Simulation summary

According to transition-state theory on rev-vdW-DF2 with r²SCAN+rVV10's prefactor, one adsorbed S atom on the bare (10-10) surface of AlN (remark: the same calculation in r2SCAN+rVV10 missed its lab check on barriers; assumes that the spin changes freely along the path) has a rate per path of hopping in the easiest direction (25 °C) of 9.1e-12 s⁻¹, a rate per path of hopping in the easiest direction (100 °C) of 6.6e-07 s⁻¹, a rate per path of hopping in the easiest direction (250 °C) of 0.23 s⁻¹ and a rate per path of hopping in the easiest direction (400 °C) of 270 s⁻¹.
At the r²SCAN-D4/SMD//B3LYP-D4 level, OH⁻-induced cleavage of the Si-C bond of SiF3-CH2OH in water (cluster model of an as-deposited or plasma-treated low-k film) (1 M etchant, 3 more waters treated explicitly, associative channel) (remark: this method missed its lab check) shows a Gibbs energy barrier at 25 °C (largest rise from the reactants or any minimum reached first) of 125.0 kJ/mol and a log10 of the Eyring rate per bond in s⁻¹ (25 °C, 1 mol/L of etchant) of -9.1.
At the rev-vdW-DF2 level, an ordered monolayer of the amine C12H27N (R-NH2 → RNH2*, R = dodecyl) on unmodified platinum (111) (remark: this kind of calculation missed its lab check) shows a packing density with the lowest energy per molecule (out of 3.75, 4.28 and 5) of 3.75 molecules/nm².
According to ωB97X-D3(BJ), the vapor-phase oxidative addition (OA) step Ni(CO)3 + HBr → NiHBr(CO)3 has a Hirshfeld charge on the Ni in the product of -0.01 e.
At the PBEsol + non-self-consistent spin-orbit coupling on rescaled r²SCAN geometries level, a free-standing 0.99 nm diameter [100] nanowire of TaN in Fm-3m (32 atoms per repeat, as Ta16N16, 300 K, current along the wire) (remark: not checked against measurements; functionals differ widely on its moments) shows a ballistic conductance of 7.94 G₀, a ballistic conductance per cross-sectional area of 0.803 ×10¹⁵ S/m², a ratio to the bulk's ballistic conductance per area of 0.569 and a ratio to the bulk's conductivity (at the same constant relaxation time) of 0.244.
According to DFT-r2SCAN, an O atom (bonded to 2 In and 2 Zn; 3.72 Å from the defect) at interstitial H (charge -1; as a hydroxyl; nearest metals Ga at 2.3 Å, In at 2.7 Å, Zn at 2.7 Å, In at 2.9 Å and In at 3.0 Å) in amorphous oxide with a metal composition of In:Ga:Zn = 2:1:3 (remark: such values missed their lab check; a learned potential made the glass; the structure isn't a minimum in HSE06; it may ionize in a larger cell; metals trap two of the electrons, and in HSE06 such forms are almost never as stable as charge +1; the sign means little, as η is near 1) has a quadrupole coupling C_Q of ¹⁷O of 1.63 MHz and a field-gradient asymmetry η of 0.94.
At the r²SCAN on HSE06 geometries level, Re on Al's site in alpha-Al2O3 in R-3c (charge +1, spin 3/2, about C3 symmetry, nucleus: Re with 6 O at 1.98 to 2.02 Å, part of the defect and with the most spin) (remark: transition-metal guests' couplings missed their lab check; the orbital term is left out, and may be large) shows an axial ¹⁸⁷Re hyperfine coupling b (A∥ = a + 2b) of 3.27 MHz.
According to optB88-vdW on rev-vdW-DF2 geometries, an ordered monolayer of the carboxylic acid C12H24O3 (R-COOH → RCOO* + ½ H2, R = 11-hydroxyundecyl) on unmodified tantalum (110) (molecules packed at 3.72 per nm², 2 to a cell) (remark: this kind of calculation missed its lab check; such changes were mostly too negative; noisy by about 0.05 eV; a carboxylate has bent over, and binds through its carbon too) has a change in work function on coating of -1.01 eV.
At the ωB97M-V/SMD//B3LYP-D4 level, the first transition state in the aqueous cleavage of the Si-N bond of SiF3-N(SiH3)2 (a cluster model of silicon nitride) by acid hydrolysis with H3O⁺ (2 further explicit waters, etchant at 1 mol/L, associative path; at this point: Si-O forms) shows a Si-N Wiberg bond order (bond to the leaving group) of 0.82, an intrinsic atomic orbital charge on the central Si of 2.03 e, an intrinsic atomic orbital charge on the leaving N of -1.35 e and a Si-O Wiberg bond order (forming bond) of 0.14.
According to RPBE ΔSCF on r²SCAN+rVV10 geometries, a C atom (in C2H5; bonded to 3 H and C; one of 2 alike) of reacted GaEt3 (split into C2H5Ga (on Pd) and 2 × C2H5 (on Pd)) on bare Pd(111) (coverage 0.95 per nm²) (remark: not checked against measurements; other products may be lower) has a core-level C 1s binding-energy shift (relative to C bonded to 3 H and C in gaseous GaEt3, after adding the adsorbate-free surface's work function) of -1.20 eV.
At the DFT-r2SCAN level, an In atom (bonded to 5 O; 3.61 Å from the defect) at interstitial H (charge -1; as H on metal; nearest metals In at 1.9 Å, In at 2.0 Å, In at 2.8 Å, In at 3.3 Å and In at 3.6 Å) in amorphous In2O3 (remark: such values missed their lab check, which had only other elements; a learned potential made the glass; usually not the lowest form at this charge) shows a quadrupole coupling C_Q of ¹¹⁵In of 257 MHz and a field-gradient asymmetry η of 0.36.
At the r²SCAN ΔSCF on HSE06 geometries level, a Hf atom (bonded to 5 O at 1.93 to 2.19 Å and 1 H at 2.32 Å; bonded to the added H; 1.4 Å into the amorphous HfO2 from the interface) at an O vacancy with added H (charge +1; at the interface) in a stack of HfO2 on SiO2 (both amorphous) (remark: atoms' shifts narrowly missed their lab check; one small model of the interface; the frozen core made Hf's shifts 21% too large in test molecules) shows a core-level Hf 4f binding-energy shift (relative to the same atom without the defect) of 0.44 eV.
According to PBE0-D3(BJ)/SMD//B3LYP-D4, hydrolytic cleavage of the silicon–oxygen bond of the SiO2 model compound Si(OH)2F-OSi(OH)3 by H2O in an aqueous medium (alternative associative route rather than the lowest found, in neat water with 4 additional explicit waters) (remark: this method missed its lab check) has a Gibbs energy barrier at 25 °C (largest rise from the reactants or any minimum reached first) of 57.7 kJ/mol.
According to r²SCAN on r²SCAN+rVV10 geometries, a surface O atom (bonded to Si, and to Mo of the adsorbate; 0.5 Å below the adsorbate-free surface's top heavy atom; one of 2 alike) beside the adsorbed product of the step O-H* + (O)2MoCl3* → (O)3MoCl2* + HCl (earlier: MoCl5 binds at O-H and loses Cl as HCl, then the grafted group loses Cl as HCl to another O-H) on non-crystalline SiO2 carrying 4.1 OH per nm² of surface (surface concentration Γ = 0.69 nm⁻²) (remark: one small patch, and a learned potential made the glass; the surface is metastable, as it has a lower form; the product may have lower forms) has a Bader charge of O (ground state) of -1.23 e, a Bader charge of O (with the core hole, counting its charge) of -0.76 e and a range of the initial-state O 1s shifts over the like atoms (highest less lowest) of 0.47 eV.
At the DFT-r2SCAN level, C interstitial migration in B2Ti in No. 191 (highest-lying saddle configuration for diffusion in 3D, carbon neighboured by 2 B, host boron dislodged from lattice sites) (remark: rough, from a coarse k-mesh) shows a relaxation volume of 11.8 Å³.
At the r²SCAN+rVV10//rev-vdW-DF2 level, (CH3)3CNH2* → (CH3)3CNH* + H* on Mo(110) precovered with 2.9 (CH3)3CN/nm² (A = 1.75 nm²) (remark: the same calculation in rev-vdW-DF2 missed its lab check on clean surfaces' barriers; the clean surface's cell may differ in width) shows an energy of the transition state less that on the clean surface, both relative to the gas of 1.11 eV.
At the PBEsol ΔSCF on r²SCAN geometries level, the (F_O–Hf_Ge) defect complex in α-quartz GeO2 in No. 152 (charge +1, atom: O with 1 Ge at 1.74 Å and 1 Hf at 1.89 Å, 1.9 Å from the defect) (remark: such values missed their lab check) shows a core-level O 1s binding-energy shift (relative to the perfect crystal) of 0.01 eV.
At the DFT-r2SCAN level, Be on Si's site next to vanadium (V, which isn't a vacancy) on Si's site in 4H-SiC in P63mc (4H polytype, charge -1, on the Si site with 4 C at 1.88 to 1.89 Å and the Si site with 4 C at 1.89 to 1.90 Å) shows a Bader charge of C (one atom 1.2 Å from the defect's centre) of -2.15 e, a Bader charge of C (one atom 2.0 Å from the defect's centre) of -2.75 e, a Bader charge of C (mean over 2 atoms 2.5 Å from the defect's centre) of -2.39 e, a Bader charge of Si (mean over 2 atoms 2.6 Å from the defect's centre) of 2.73 e, a Bader charge of C (mean over 2 atoms 2.9 Å from the defect's centre) of -2.75 e and a Bader charge of C (one atom 3.4 Å from the defect's centre) of -2.41 e.
According to ωB97M-V//PBE0-D3(BJ), the gas-phase reaction Ti(C5Me5)(OMe)3 + SiH4 → Ti(C5Me5)H(OMe)2 + SiH3(OMe) (remark: not checked against measurements) has a Gibbs energy of reaction at 500 K and 1 bar of 25 kJ/mol and a Gibbs energy of reaction at 700 K and 1 bar of 18 kJ/mol.
According to RPBE, Cu solute atom at the Σ9 (114) symmetric tilt grain boundary about the [1-10] axis in body-centred cubic W (0.85 nm² per solute atom) (remark: the same calculation in r2SCAN missed its lab check) has a segregation energy from a substitutional site in bulk W (negative if bound) (most stable site) of -1.02 eV.
According to DFT-r2SCAN, an O atom (bonded to 1 In and 2 Ga; 2.88 Å from the defect) at an O vacancy holding one H (charge -1; as H on metal; the missing O was bonded to 1 In, 1 Ga and 1 Zn; nearest metals Ga at 1.5 Å, In at 1.8 Å, Zn at 2.1 Å, In at 3.6 Å and In at 3.6 Å) in amorphous oxide with a metal composition of In:Ga:Zn = 2:1:1 (remark: such values missed their lab check; a learned potential made the glass; it may ionize in a larger cell; metals trap two of the electrons, and in HSE06 such forms are almost never as stable as charge +1) has a quadrupole coupling C_Q of ¹⁷O of 5.16 MHz and a field-gradient asymmetry η of 0.40.
At the r²SCAN + transition-state theory level, H interstitial in low-density amorphous InGaZnO4 (4.75 g/cm³) (sample #3, 168 atoms) (remark: a learned potential made the glass; not checked against measurements) shows a ratio of the proton's diffusivity to the deuteron's (at 100 °C) of 1.7, a ratio of the proton's diffusivity to the deuteron's (at 200 °C) of 1.5, a ratio of the proton's diffusivity to the deuteron's (at 300 °C) of 1.5 and a ratio of the proton's diffusivity to the deuteron's (at 400 °C) of 1.5.
At the ωB97M-V/C-PCM//B3LYP-D4 level, the formation of SiHF(OH)(SiH3) and H2 from HF and SiH2(OH)(SiH3) in aqueous solution (1 molar in pure water, molecules treated as undissociated, explicit solvent omitted) (remark: checked against only a few measurements) shows a Gibbs energy of reaction at 25 °C of -117.6 kJ/mol.
According to r²SCAN+rVV10, the reaction GeH3SiH3(g) + H* → SiH3* + GeH4(g) (exchange with a surface group; the two bonds swap partners) at a surface Ge atom on H-passivated Ge(111) (surface supercell of 1.25 nm²) (remark: not checked against measurements) has an activation barrier (from the adsorbed state) of 2.12 eV, a transition-state energy (relative to the separated reactants) of 1.92 eV, a reverse barrier (from the adsorbed products) of 2.33 eV and an overall barrier (largest rise from any state to a later one, desorption included) of 2.12 eV.